DFT results

## Rb2TeCl6 (rubidium hexachlorotellurate) (space group #87), (101) facet, 11.8 Å thick
DFT-PBEsol results
electron affinity: 3.55 eV